According to r²SCAN, a Zn atom (bonded to 4 O; 3.65 Å from the defect) at interstitial H (charge -1; as H on metal; nearest metals In at 1.9 Å, Zn at 2.0 Å, In at 2.2 Å, In at 3.0 Å and In at 3.4 Å) in amorphous In-Zn oxide (In:Zn = 1:1) (remark: such values missed their lab check; a learned potential made the glass; usually not the lowest form at this charge; includes a lasting rearrangement of the glass) has a quadrupole coupling C_Q of ⁶⁷Zn of 18.5 MHz and a field-gradient asymmetry η of 0.43.

At the optB88-vdW on rev-vdW-DF2 geometries level, an ordered monolayer of the carboxylic acid C7H6O2 (R-COOH → RCOO* + ½ H2, R = phenyl) on clean Al(111) single-crystal surface (4.84 molecules/nm², 2 per cell) (remark: not checked against measurements; a thicker slab binds a little more weakly) shows a reaction energy per molecule (from the uncoated surface and the gas, negative if favourable) of -2.42 eV.